Simulation summary

r2SCAN run on N-for-O substitution in a monoclinic ZrO2(010) stack with TiN(001) electrodes on both sides and 5.5 extra O per nm², in m-ZrO2, 10.0 Å from the outermost atomic plane of the electrode at interface 1, coordinated by 3 Zr, 9.2×10¹³ cm⁻² (remark: one site in one model) finished: formal charge state of the defect at the electrode's E_F = -1 e, change in the electrode's Bader electron count caused by the defect = -0.34, net atomic charge of N from Bader analysis = -1.61 e, shortest bond distance from the N atom, to a neighboring Zr = 1.99 Å
LAK run on an O vacancy in a stack of monoclinic HfO2(010) between TiN(001) electrodes with 3.7 more O per nm², 7.0 Å from the electrode's outer plane at interface 1, in the monoclinic HfO2, at a site bonded to 4 Hf, 9.4×10¹³ per cm² (remark: one site in one model) finished: formal charge state of the defect at the electrode's E_F = 2 e, change in the electrode's Bader electron count caused by the defect = 1.11
LAK run on O vacancy in a stack of monoclinic HfO2(010) sandwiched between W(110) electrodes, in m-HfO2, 9.7 Å from the outermost atomic plane of the electrode at interface 1, coordinated by 3 Hf, 9.4×10¹³ cm⁻² (remark: one site in one model; another charge is nearly as low) finished: formal charge state of the defect at the electrode's E_F = 0.00 e, change in the electrode's Bader electron count caused by the defect = 0.00